Computed values

DFT-HSE06 gives ordered Sr0.5Ca0.5Se2 (space group C2) a formation energy referenced to the C2/c phases of SrSe2 and CaSe2 of 2.259 meV/atom.

AM05 gives ordered Sr0.25Ca0.75Se2 (space group P2) a formation energy referenced to the C2/c phases of SrSe2 and CaSe2 of 3.360 meV/atom.